Simulation summary

BaZn2P2 (I4/mmm)
functional: DFT-r2SCAN
energy above hull: 25 meV/atom
cohesive energy: 3.17 eV/atom
density: 5.15 g/cm³

PdAg4Zn15 (P4/mmm)
functional: DFT-r2SCAN
absorption of a small sphere in water (400 to 700 nm): 11 μm²/μm³
absorption of a small sphere in water (700 to 1350 nm): 2.3 μm²/μm³

Ag3CoF6 (Immm)
functional: r2SCAN+U
field gradient Vzz (Co): -0.23 ×10²¹ V/m²
field gradient's asymmetry (Co): 0.90
quadrupole coupling size (Co): 2.35 MHz
highest NQR line (Co): 0.461 MHz

V5Zn2C3 (R-3m)
functional: DFT-r2SCAN
field gradient Vzz (Zn): -6.13 ×10²¹ V/m²
field gradient's asymmetry (Zn): 0.00
quadrupole coupling size (Zn): 18.1 MHz
highest NQR line (Zn): 5.43 MHz

Sc4Zr3TaN8 (R-3m)
functional: DFT-r2SCAN
colour CIELAB (L*): 88
colour CIELAB (a*): -9
colour CIELAB (b*): 79
colour CIELAB (C*): 80

C11H7Co2N3O7 (P-1)
functional: r2SCAN+rVV10
Curie Weiss temperature: -13 K

YPdPtIn (P-6m2)
functional: DFT-r2SCAN
electrons per atom (filled shells, Y 4d): 1.9
band centre from the Fermi level (filled shells, Y 4d): -2.67 eV
electrons per atom (filled shells, Pd 4d): 9.3
band centre from the Fermi level (filled shells, Pd 4d): -3.15 eV
electrons per atom (filled shells, Pt 5d): 9.0
band centre from the Fermi level (filled shells, Pt 5d): -3.25 eV

TlGaBr4 (P21/c)
functional: r2SCAN+rVV10 shifted to the HSE06 gap
refractive index at long wavelengths: 1.96
electronic permittivity: 3.82
refractive index at 589 nm: 2.01
birefringence at long wavelengths: 0.025
birefringence at 589 nm: 0.028
Abbe number: 25

Sr2GdTaO6 (P21/c)
functional: DFT-r2SCAN
sizes of spin moments (with spin-orbit coupling, Gd): 6.81 μB
net spin moment (with spin-orbit coupling): 6.97 μB per formula unit

SrPd3Be2 (P6/mmm)
functional: DFT-r2SCAN
resistivity times mean free path along worst axis: 24.0 ×10⁻¹⁶ Ω m²

Y2Ti2SiO9 (C2/m)
functional: r2SCAN shifted to the HSE06 gap
onset of direct absorption at 1 per μm: 4.42 eV
computed onset above band gap: 0.14 eV
onset of direct absorption at 10 per μm: 4.91 eV
direct absorption at 589 nm: 0.00 per μm
efficiency of an ideal solar cell 0.5 μm thick by direct absorption: 0.0 %

PbHgO (P4/nmm)
functional: r2SCAN+rVV10
permittivity at 633 nm (ε1): 16
permittivity at 633 nm (ε2): 1.6